r2SCAN gives substitutional boron on the carbon site (site 4 of 4) in Hf5Ta2C7 in C2/m (1 out of 21) an energy of substitution of 1.2 eV. OFR2 gives substitutional ruthenium on the iridium site in Hf2ZrIrN in Cmcm (1 out of 6) (remark: doubtful: it includes the strain energy of another functional's geometry) an energy of substitution of 1.0 eV. PBEsol gives Ru substituting for Rh (11-fold site) in ScRh6P4 in P-6 (1 in 18) an energy of substitution of 0.2 eV. LDA predicts that Pb substituting for Zr in ZrS in P4/nmm (1 in 16) (remark: doubtful: it includes the strain energy of another functional's geometry) has an energy of substitution of 3.6 eV. rVV10 predicts that substitutional iron on the molybdenum site (next to 2 S and 4 Te) in TiMo3S2Te6 in Pm (1 out of 6) has an energy of substitution of 1.5 eV. MACE-MPA-0+D3(BJ) (machine-learned potential) gives substitutional lanthanum on the barium site in BaSF in C2/m (1 out of 8) an energy of substitution of -0.6 eV. r2SCAN predicts that substitutional phosphorus on the sulfur site in CdHg2S2Se in Cmc21 (1 out of 12) has an energy of substitution of 1.7 eV. LDA gives substitutional molybdenum on the tantalum site in Ta2WN3 in P31m (1 out of 12) (remark: doubtful: it includes the strain energy of another functional's geometry) an energy of substitution of 1.9 eV. N12 gives Ti substituting for Ga in LiZn2GaSe4 in I-42m (1 in 4) (remark: doubtful: it includes the strain energy of another functional's geometry) an energy of substitution of 0.1 eV. vdW-DF2 predicts that Cu substituting for Ni (site 2 of 7) in PtNi7Ge5Si3 in Pm (1 in 14) (remark: doubtful: it includes the strain energy of another functional's geometry) has an energy of substitution of 0.9 eV. r2SCAN gives substitutional nickel on the boron site in Ca3BPO3 in P63/mmc (1 out of 6) an energy of substitution of 6.7 eV. HSE06 gives substitutional antimony on the bismuth site (9-fold site) in Sr5Bi3O in Fmmm (1 out of 12) an energy of substitution of -0.3 eV. r2SCAN gives substitutional vanadium on the germanium site in Hf5Ge3 in P63/mcm (1 out of 12) (remark: doubtful) an energy of substitution of 2.5 eV. r2SCAN predicts that substitutional gold on the copper site (4-fold site) in Ca2MgCu3As4 in P-4m2 (1 out of 12) has an energy of substitution of -0.2 eV. r²SCAN+SOC gives substitutional barium on the zirconium site in t-ZrO2 (1 out of 16) (remark: doubtful: it includes the strain energy of another functional's geometry) an energy of substitution of 7.0 eV. PET-OMat-S (machine-learned potential) gives substitutional bromine on the sulfur site (site 1 of 4) in TiMo3S4Se4 in P3m1 (1 out of 16) (remark: doubtful: it includes the strain energy of another functional's geometry) an energy of substitution of 0.9 eV.